With r²SCAN+rVV10, we obtain for the band of the antisymmetric C-H stretch of CH3 bonded to Si (2 modes per cell) at the reacting site after the step O-H* + SiMe2(NMe2)2 → O-SiMe(NMe2)2* + CH4 on amorphous SiO2 with 4.1 OH per nm² (1.5 nm² cell) (remark: such values missed their lab check in r2SCAN+rVV10; one small patch, and a learned potential made the glass; the product may have lower forms) an ω_harm (lowest mode of the band) of 3101 cm-1 and a ν̃_harm of the band's highest-wavenumber component of 3108 cm-1. With r²SCAN+rVV10, we obtain for the band of the rock of CH3 bonded to N (mixed with the rock of CH3 bonded to C; the lower in wavenumber of 2 such; 2 modes per cell) at the reacting site after the step Si-H* + Hf(NEtMe)4 → Si-NEtMe* + HfH(NEtMe)3 on H/Si(100)-(2×1) at 1 ML coverage (one H on each dimerized Si) (1.2 nm² cell) (remark: the product may have lower forms) an ω_harm (lowest mode of the band) of 1106 cm-1 and a ν̃_harm of the band's highest-wavenumber component of 1139 cm-1. With r²SCAN+rVV10, we obtain for the band of the C-H stretch of CH2 bonded to C and N (the highest in wavenumber of 3 such; 2 modes per cell) at the reacting site after the step Hf(NEtMe)4 → Hf(NEtMe)3* + NEtMe* on pristine (0001) face of beta-Si3N4 (1.5 nm² cell) (remark: such values missed their lab check in r2SCAN+rVV10; the product may have lower forms) an ω_harm (lowest mode of the band) of 3095 cm-1 and a ν̃_harm of the band's highest-wavenumber component of 3126 cm-1.